r2SCAN+rVV10//rev-vdW-DF2 predicts that MoH2Cp2 adsorbed on Si-terminated tetragonal MoSi2(112) precovered with 3.0 (Cp) per nm² (A = 1.65 nm²) (remark: the same calculation in rev-vdW-DF2 missed its lab check on clean surfaces; an adsorbed state may be short-lived; the search may have missed a lower arrangement of the layer; it binds differently on the clean surface) has a ΔΔE_ads vs. clean surface (positive = weaker binding) of 0.37 eV.

RPBE//rev-vdW-DF2 predicts that H2 on F/Ir(211) at an F precoverage of 14.6 atoms/nm² (A = 1.09 nm²) (remark: the same calculation in rev-vdW-DF2 missed its lab check on clean surfaces; an adsorbed state may be short-lived; it may split as it lands; the layer has a lower arrangement that the search missed) has a ΔΔE_ads vs. clean surface (positive = weaker binding) of -0.01 eV.

rev-vdW-DF2 gives Rh(EtCp)(CO)2 adsorbed on Rh(111) precovered with 7.6 CO per nm² (A = 1.57 nm²) (remark: this method missed its lab check on clean surfaces; it may split as it lands) a ΔΔE_ads vs. clean surface (positive = weaker binding) of 0.43 eV.

optB88-vdW//rev-vdW-DF2 predicts that adsorbed RuO4 on Ru(10-15) with preadsorbed NH at 8.9 per nm² (A = 1.35 nm²) (remark: the same calculation in rev-vdW-DF2 missed its lab check on clean surfaces; the layer rearranges into a higher form than its reference, and a lower one may exist; it may split as it lands) has a ΔΔE_ads vs. clean surface (positive = weaker binding) of 2.08 eV.

rev-vdW-DF2 predicts that Ni(iPr-amd)2 adsorbed on Ni/Si-terminated NiSi(111) precovered with 2.6 H per nm² (1.54 nm² cell, iPr-amd: N,N'-diisopropylacetamidinate) (remark: this method missed its lab check on clean surfaces; the layer rearranges into a higher form than its reference, and a lower one may exist; it binds differently on the clean surface) has a ΔΔE_ads vs. clean surface (positive = weaker binding) of 0.05 eV.

RPBE//rev-vdW-DF2 gives SiH4 adsorbed on Ru/Si-terminated CsCl-type RuSi(110) precovered with 6.2 CO per nm² (A = 0.97 nm²) (remark: the same calculation in rev-vdW-DF2 missed its lab check on clean surfaces; it may split as it lands; an adsorbed state may be short-lived) a ΔΔE_ads vs. clean surface (positive = weaker binding) of 0.95 eV.

optB88-vdW//rev-vdW-DF2 gives SiCl4 adsorbed on Si-terminated CoSi2(111) precovered with 5.4 Co per nm² (1.12 nm² cell) (remark: the same calculation in rev-vdW-DF2 missed its lab check on clean surfaces; it binds differently on the clean surface) a ΔΔE_ads vs. clean surface (positive = weaker binding) of -0.55 eV.

optB88-vdW//rev-vdW-DF2 gives adsorbed HCOOH on Mo(321) with preadsorbed C6H6 at 1.2 per nm² (A = 1.67 nm²) (remark: the same calculation in rev-vdW-DF2 missed its lab check on clean surfaces; the clean surface's cell may differ in width) a ΔΔE_ads vs. clean surface (positive = weaker binding) of -0.07 eV.

r2SCAN+rVV10//rev-vdW-DF2 gives the Ni(CO)4/NiAl(110) adsorption system (Al/Ni-terminated, 2.1 C2H5/nm² preadsorbed) (A = 0.94 nm²) (remark: the same calculation in rev-vdW-DF2 missed its lab check on clean surfaces; an adsorbed state may be short-lived) a ΔΔE_ads vs. clean surface (positive = weaker binding) of -0.11 eV.

RPBE//rev-vdW-DF2 predicts that TaF5 adsorbed on Si-terminated TaSi2(10-12) precovered with 6.5 CH3 per nm² (1.53 nm² cell) (remark: the same calculation in rev-vdW-DF2 missed its lab check on clean surfaces; the surface itself rearranges; it binds differently on the clean surface) has a ΔΔE_ads vs. clean surface (positive = weaker binding) of 0.24 eV.

r2SCAN+rVV10//rev-vdW-DF2 predicts that Ru(tmm)(CO)3 adsorbed on Al-terminated RuAl(100) precovered with 5.0 C2H5 per nm² (1.61 nm² cell, tmm: trimethylenemethane) (remark: the same calculation in rev-vdW-DF2 missed its lab check on clean surfaces; it binds differently on the clean surface) has a ΔΔE_ads vs. clean surface (positive = weaker binding) of 1.11 eV.

optB88-vdW//rev-vdW-DF2 predicts that TiCpCl3 adsorbed on Al-terminated γ-TiAl(110) precovered with 17.5 Al per nm² (A = 1.37 nm²) (remark: the same calculation in rev-vdW-DF2 missed its lab check on clean surfaces; an adsorbed state may be short-lived; it binds differently on the clean surface) has a ΔΔE_ads vs. clean surface (positive = weaker binding) of -0.25 eV.